surface reaction CH3CH(CH3)OH_ads → CH3CH(CH2)OH_ads + H_ads on single-crystal Ir(111) by harmonic transition-state theory on optB88-vdW//rev-vdW-DF2 (remark: the same calculation in rev-vdW-DF2 missed its lab check on barriers) -> log10 of the forward rate coefficient in s⁻¹ at 200 °C 4.9, log10 of the forward rate coefficient in s⁻¹ at 300 °C 6.1, log10 of the forward rate coefficient in s⁻¹ at 400 °C 7.0, log10 of the backward rate constant in site⁻¹ s⁻¹ at 300 °C and unit coverages 5.1, log10 of the reactive uptake coefficient per gas-surface collision at T = 300 °C -3.0
reaction Si2Cl6* → 2 SiCl3* on Si-terminated hexagonal MoSi2(10-11) by harmonic transition-state theory on optB88-vdW//rev-vdW-DF2 (remark: the same calculation in rev-vdW-DF2 missed its lab check on barriers; a lower path, on which other bonds change too, may exist; only an estimate, as no saddle converged) -> log10 of the forward rate coefficient in s⁻¹ at 200 °C -1.0, log10 of the forward rate coefficient in s⁻¹ at 300 °C 1.5, log10 of the forward rate coefficient in s⁻¹ at 400 °C 3.2, log10 of the backward rate constant in site⁻¹ s⁻¹ at 300 °C and unit coverages -5.1, log10 of the reactive uptake coefficient per gas-surface collision at T = 300 °C -9.5
the reaction Ru(C6H6)(chd)* + O* → Ru(C6H6)* + cyclo[CH(O)CH2CH2CHCHCH]* on Ru(0001) precovered with 5.0 O per nm², 1.59 nm² cell, chd: 1,3-cyclohexadiene by harmonic transition-state theory on rev-vdW-DF2 (remark: this method missed its lab check on clean surfaces' barriers; only an estimate, as no saddle converged; may be too fast, as any rise to the separated fragments isn't counted) -> log10(k_f/s⁻¹) at 200 °C, per site at unit coverages -35.5, log10(k_f/s⁻¹) at 300 °C, per site at unit coverages -26.9, log10(k_f/s⁻¹) at 400 °C, per site at unit coverages -20.9
step in which adsorbed NH3 and adsorbed Cl react to give adsorbed NH2 and adsorbed HCl on Al/Ir-terminated IrAl(110) by harmonic transition-state theory on RPBE//rev-vdW-DF2 (remark: a lower minimum lies just before the saddle) -> log10(k_f/s⁻¹) at 200 °C, per site at unit coverages -2.4, log10(k_f/s⁻¹) at 300 °C, per site at unit coverages 0.0, log10(k_f/s⁻¹) at 400 °C, per site at unit coverages 1.7
breakdown of CH2C already adsorbed on Al-terminated Al3Ti(110) into CH2* and adsorbed C by harmonic transition-state theory on r2SCAN+rVV10//rev-vdW-DF2 (remark: the same calculation in rev-vdW-DF2 missed its lab check on barriers; the saddle has no imaginary mode on a rigid slab) -> log10 of the forward rate coefficient in s⁻¹ at 200 °C -2.1, log10 of the forward rate coefficient in s⁻¹ at 300 °C 0.5, log10 of the forward rate coefficient in s⁻¹ at 400 °C 2.4, log10 of the backward rate constant in site⁻¹ s⁻¹ at 300 °C and unit coverages 5.2
*CH3C(N)CHO + *O → *CH3C(N)CO + *OH on Cu(111) by harmonic transition-state theory on rev-vdW-DF2 (remark: this method missed its lab check on barriers) -> log10(k_f/s⁻¹) at 200 °C, per site at unit coverages 3.6, log10(k_f/s⁻¹) at 300 °C, per site at unit coverages 5.5, log10(k_f/s⁻¹) at 400 °C, per site at unit coverages 6.8, log10 of the backward rate constant in site⁻¹ s⁻¹ at 300 °C and unit coverages 5.1
breakdown of Mo(PF2)2(PF3) already adsorbed on molybdenum (110) into Mo(PF2)2* and PF3* by harmonic transition-state theory on RPBE//rev-vdW-DF2 (remark: a ligand is bound by another atom than usual; the saddle is mainly another motion than the bond's breaking; a reactant or product has no intact minimum; further bonds break past the saddle) -> log10 of the forward rate coefficient in s⁻¹ at 200 °C 12.1, log10 of the forward rate coefficient in s⁻¹ at 300 °C 12.2, log10 of the forward rate coefficient in s⁻¹ at 400 °C 12.3
the reaction Ni(cyclo[C(CHCH3)CHCHCHCH])* → Ni* + cyclo[C(CHCH3)CHCHCHCH]* on Al/Ni-terminated NiAl(110) precovered with 2.1 I per nm², 0.94 nm² cell by harmonic transition-state theory on rev-vdW-DF2 (remark: this method missed its lab check on clean surfaces' barriers; only an estimate, as no saddle converged) -> log10 of the forward rate coefficient in s⁻¹ at 200 °C -4.6, log10 of the forward rate coefficient in s⁻¹ at 300 °C -1.6, log10 of the forward rate coefficient in s⁻¹ at 400 °C 0.5, log10 of the backward rate constant in site⁻¹ s⁻¹ at 300 °C and unit coverages 4.2
the reaction SiH2Br* → SiHBr* + H* on Si-terminated C49-TiSi2(021) (axes a < c < b) by harmonic transition-state theory on optB88-vdW//rev-vdW-DF2 (remark: the same calculation in rev-vdW-DF2 missed its lab check on barriers; the barrier may be too low, as DFT didn't follow the whole path) -> log10 of the forward rate coefficient in s⁻¹ at 200 °C 8.1, log10 of the forward rate coefficient in s⁻¹ at 300 °C 9.0, log10 of the forward rate coefficient in s⁻¹ at 400 °C 9.6, log10 of the backward rate constant in site⁻¹ s⁻¹ at 300 °C and unit coverages 7.4
reaction C2H4* → 2 CH2* on Al-terminated γ-TiAl(110) by harmonic transition-state theory on optB88-vdW//rev-vdW-DF2 (remark: the same calculation in rev-vdW-DF2 missed its lab check on barriers) -> log10 of the forward rate coefficient in s⁻¹ at 200 °C 4.2, log10 of the forward rate coefficient in s⁻¹ at 300 °C 5.8, log10 of the forward rate coefficient in s⁻¹ at 400 °C 6.9, log10 of the backward rate constant in site⁻¹ s⁻¹ at 300 °C and unit coverages -4.7, log10 of the reactive uptake coefficient per gas-surface collision at T = 300 °C -9.2
RuH(PF3)3* → Ru(PF3)3* + H* on the Al-terminated RuAl(100) surface by harmonic transition-state theory on optB88-vdW//rev-vdW-DF2 (remark: the same calculation in rev-vdW-DF2 missed its lab check on barriers) -> log10 of the forward rate coefficient in s⁻¹ at 200 °C 6.9, log10 of the forward rate coefficient in s⁻¹ at 300 °C 8.0, log10 of the forward rate coefficient in s⁻¹ at 400 °C 8.8, log10 of the backward rate constant in site⁻¹ s⁻¹ at 300 °C and unit coverages 2.5
elementary step TiNBr3* → TiBr3* + N* over the TiN(100) facet terminated by both nitrogen and titanium by harmonic transition-state theory on RPBE//rev-vdW-DF2 (remark: the saddle has no imaginary mode on a rigid slab) -> log10 of the forward rate coefficient in s⁻¹ at 200 °C -14.5, log10 of the forward rate coefficient in s⁻¹ at 300 °C -9.7, log10 of the forward rate coefficient in s⁻¹ at 400 °C -6.4, log10 of the backward rate constant in site⁻¹ s⁻¹ at 300 °C and unit coverages 11.0
CH3N_ads → CH2N_ads + H_ads on aluminum-terminated theta-phase CuAl2(001) by harmonic transition-state theory on rev-vdW-DF2 (remark: this method missed its lab check on barriers) -> log10 of the forward rate coefficient in s⁻¹ at 200 °C -0.3, log10 of the forward rate coefficient in s⁻¹ at 300 °C 2.0, log10 of the forward rate coefficient in s⁻¹ at 400 °C 3.6, log10 of the backward rate constant in site⁻¹ s⁻¹ at 300 °C and unit coverages 7.9
reaction cyclo[CH2CH2CH2CH2CH2CH]* → cyclo[CH2CH2CH2CH2CHCH]* + H* on Si-terminated TiSi(210) (axes b < c < a) by harmonic transition-state theory on RPBE//rev-vdW-DF2 -> log10 of the forward rate coefficient in s⁻¹ at 200 °C 6.6, log10 of the forward rate coefficient in s⁻¹ at 300 °C 7.9, log10 of the forward rate coefficient in s⁻¹ at 400 °C 8.8, log10 of the backward rate constant in site⁻¹ s⁻¹ at 300 °C and unit coverages 7.2
H loss from adsorbed Mo(NH2)Br2 to give Mo(NH)Br2* and H* on β-Mo2N(001) with Mo/N termination by harmonic transition-state theory on RPBE//rev-vdW-DF2 -> log10 of the forward rate coefficient in s⁻¹ at 200 °C 1.8, log10 of the forward rate coefficient in s⁻¹ at 300 °C 3.9, log10 of the forward rate coefficient in s⁻¹ at 400 °C 5.3, log10 of the backward rate constant in site⁻¹ s⁻¹ at 300 °C and unit coverages 2.5
formation of surface-bound EtCp and one O adatom from the adsorbed ring species cyclo[C(CH2CH3)(O)CHCHCHCH] on Rh(111) by harmonic transition-state theory on rev-vdW-DF2 (remark: this method missed its lab check on barriers) -> log10 of the forward rate coefficient in s⁻¹ at 200 °C 8.9, log10 of the forward rate coefficient in s⁻¹ at 300 °C 9.6, log10 of the forward rate coefficient in s⁻¹ at 400 °C 10.1, log10 of the backward rate constant in site⁻¹ s⁻¹ at 300 °C and unit coverages 0.1
step in which adsorbed H2O and adsorbed Cl react to give adsorbed HCl and adsorbed OH on Al/Sc-terminated Al3Sc(111) by harmonic transition-state theory on optB88-vdW//rev-vdW-DF2 (remark: the same calculation in rev-vdW-DF2 missed its lab check on barriers) -> log10(k_f/s⁻¹) at 200 °C, per site at unit coverages 3.4, log10(k_f/s⁻¹) at 300 °C, per site at unit coverages 4.7, log10(k_f/s⁻¹) at 400 °C, per site at unit coverages 5.6, log10 of the backward rate constant in site⁻¹ s⁻¹ at 300 °C and unit coverages 9.0
elementary step SiI2OC(CH3)(CHC(CH3)(O))* → SiIOC(CH3)(CHC(CH3)(O))* + I* over the Si-terminated CoSi2(111) slab by harmonic transition-state theory on optB88-vdW//rev-vdW-DF2 (remark: the same calculation in rev-vdW-DF2 missed its lab check on barriers) -> log10 of the forward rate coefficient in s⁻¹ at 200 °C 11.8, log10 of the forward rate coefficient in s⁻¹ at 300 °C 11.9, log10 of the forward rate coefficient in s⁻¹ at 400 °C 11.9, log10 of the backward rate constant in site⁻¹ s⁻¹ at 300 °C and unit coverages 9.5
decomposition of surface-bound Al(CH3O)(CH3) to surface-bound Al(CH3O) and CH3 on aluminum-terminated Al3Ta(110) by harmonic transition-state theory on optB88-vdW//rev-vdW-DF2 (remark: the same calculation in rev-vdW-DF2 missed its lab check on barriers) -> log10 of the forward rate coefficient in s⁻¹ at 200 °C 1.2, log10 of the forward rate coefficient in s⁻¹ at 300 °C 3.1, log10 of the forward rate coefficient in s⁻¹ at 400 °C 4.4, log10 of the backward rate constant in site⁻¹ s⁻¹ at 300 °C and unit coverages 10.8
surface reaction CHCHCC* → CCHCC* + H* on the Si-terminated PtSi(011) surface (axes b < a < c) by harmonic transition-state theory on RPBE//rev-vdW-DF2 -> log10 of the forward rate coefficient in s⁻¹ at 200 °C -7.9, log10 of the forward rate coefficient in s⁻¹ at 300 °C -4.3, log10 of the forward rate coefficient in s⁻¹ at 400 °C -1.7, log10 of the backward rate constant in site⁻¹ s⁻¹ at 300 °C and unit coverages 3.9
decomposition of the BBr adsorbate to B and Br adatoms on tungsten (110) by harmonic transition-state theory on rev-vdW-DF2 (remark: this method missed its lab check on barriers) -> log10 of the forward rate coefficient in s⁻¹ at 200 °C 10.1, log10 of the forward rate coefficient in s⁻¹ at 300 °C 10.4, log10 of the forward rate coefficient in s⁻¹ at 400 °C 10.7, log10 of the backward rate constant in site⁻¹ s⁻¹ at 300 °C and unit coverages 4.3
the reaction Ta(NH3)Cl* → Ta(HCl)(NH2)* on N-terminated ε-TaN(10-11) by harmonic transition-state theory on optB88-vdW//rev-vdW-DF2 (remark: the same calculation in rev-vdW-DF2 missed its lab check on barriers; only an estimate, as no saddle converged) -> log10 of the forward rate coefficient in s⁻¹ at 200 °C -3.3, log10 of the forward rate coefficient in s⁻¹ at 300 °C -0.5, log10 of the forward rate coefficient in s⁻¹ at 400 °C 1.4, log10 of the reverse rate constant in s⁻¹ at 300 °C 12.3
RhF* -> Rh* + F* on RhAl(110) terminated by both Al and Rh by harmonic transition-state theory on RPBE//rev-vdW-DF2 -> log10 of the forward rate coefficient in s⁻¹ at 200 °C 7.3, log10 of the forward rate coefficient in s⁻¹ at 300 °C 8.2, log10 of the forward rate coefficient in s⁻¹ at 400 °C 8.9, log10 of the backward rate constant in site⁻¹ s⁻¹ at 300 °C and unit coverages 3.4
surface reaction RhF6(ads) + SiH3(ads) → RhF5(ads) + SiH3F(ads) on the Si-terminated (011) surface of MnP-type RhSi (lattice parameters b < a < c) by harmonic transition-state theory on rev-vdW-DF2 (remark: this method missed its lab check on barriers; only an estimate, as no saddle converged) -> log10(k_f/s⁻¹) at 200 °C, per site at unit coverages 5.3, log10(k_f/s⁻¹) at 300 °C, per site at unit coverages 6.6, log10(k_f/s⁻¹) at 400 °C, per site at unit coverages 7.5, log10 of the backward rate constant in site⁻¹ s⁻¹ at 300 °C and unit coverages -8.8
surface reaction CH3CH2CH3_ads → CH3CH2CH2_ads + H_ads on single-crystal Ni(111) by harmonic transition-state theory on optB88-vdW//rev-vdW-DF2 (remark: the same calculation in rev-vdW-DF2 missed its lab check on barriers) -> log10 of the forward rate coefficient in s⁻¹ at 200 °C 4.4, log10 of the forward rate coefficient in s⁻¹ at 300 °C 5.7, log10 of the forward rate coefficient in s⁻¹ at 400 °C 6.6, log10 of the backward rate constant in site⁻¹ s⁻¹ at 300 °C and unit coverages 8.3, log10 of the reactive uptake coefficient per gas-surface collision at T = 300 °C -5.7
*CH3CH2CH2 → *CH3CHCH2 + *H on the Ni/Si-terminated NiSi(111) facet by harmonic transition-state theory on r2SCAN+rVV10//rev-vdW-DF2 (remark: the same calculation in rev-vdW-DF2 missed its lab check on barriers; the barrier may be too low, as DFT didn't follow the whole path) -> log10 of the forward rate coefficient in s⁻¹ at 200 °C -1.3, log10 of the forward rate coefficient in s⁻¹ at 300 °C 1.1, log10 of the forward rate coefficient in s⁻¹ at 400 °C 2.9, log10 of the backward rate constant in site⁻¹ s⁻¹ at 300 °C and unit coverages -1.4
*CH2CHCC → *CHCHCC + *H on the Al/Co-terminated CoAl(110) facet by harmonic transition-state theory on r2SCAN+rVV10//rev-vdW-DF2 (remark: the same calculation in rev-vdW-DF2 missed its lab check on barriers; the slab's lower magnetic state isn't used) -> log10 of the forward rate coefficient in s⁻¹ at 200 °C 12.1, log10 of the forward rate coefficient in s⁻¹ at 300 °C 12.3, log10 of the forward rate coefficient in s⁻¹ at 400 °C 12.5, log10 of the backward rate constant in site⁻¹ s⁻¹ at 300 °C and unit coverages 7.4
SiH3SiH2* dissociation into SiH3* and SiH2* on the Co/Si-terminated CoSi(100) surface by harmonic transition-state theory on RPBE//rev-vdW-DF2 (remark: the saddle has no imaginary mode on a rigid slab) -> log10 of the forward rate coefficient in s⁻¹ at 200 °C 8.6, log10 of the forward rate coefficient in s⁻¹ at 300 °C 9.3, log10 of the forward rate coefficient in s⁻¹ at 400 °C 9.8, log10 of the backward rate constant in site⁻¹ s⁻¹ at 300 °C and unit coverages 12.5
the reaction Co(CH2CHCH2)(CO)* → Co(CH2CHCH2)* + CO* on Co(0001) by harmonic transition-state theory on optB88-vdW//rev-vdW-DF2 (remark: the same calculation in rev-vdW-DF2 missed its lab check on barriers) -> log10 of the forward rate coefficient in s⁻¹ at 200 °C 11.5, log10 of the forward rate coefficient in s⁻¹ at 300 °C 11.6, log10 of the forward rate coefficient in s⁻¹ at 400 °C 11.8, log10 of the backward rate constant in site⁻¹ s⁻¹ at 300 °C and unit coverages 12.3
reaction CH3CH2CH2CH3* → CH3CH2CH2CH2* + H* on Si-terminated ZrSi2(021) (axes c < a < b) by harmonic transition-state theory on optB88-vdW//rev-vdW-DF2 (remark: the same calculation in rev-vdW-DF2 missed its lab check on barriers; the barrier may be too low, as DFT didn't follow the whole path) -> log10 of the forward rate coefficient in s⁻¹ at 200 °C -1.5, log10 of the forward rate coefficient in s⁻¹ at 300 °C 0.7, log10 of the forward rate coefficient in s⁻¹ at 400 °C 2.3, log10 of the backward rate constant in site⁻¹ s⁻¹ at 300 °C and unit coverages -4.4, log10 of the reactive uptake coefficient per gas-surface collision at T = 300 °C -10.9
splitting of chemisorbed SiBrCH3 into adsorbed SiCH3 and a bromine adatom on Si-terminated WSi2(112) with the tetragonal structure by harmonic transition-state theory on r2SCAN+rVV10//rev-vdW-DF2 (remark: the same calculation in rev-vdW-DF2 missed its lab check on barriers) -> log10 of the forward rate coefficient in s⁻¹ at 200 °C 9.7, log10 of the forward rate coefficient in s⁻¹ at 300 °C 10.2, log10 of the forward rate coefficient in s⁻¹ at 400 °C 10.5, log10 of the backward rate constant in site⁻¹ s⁻¹ at 300 °C and unit coverages 7.0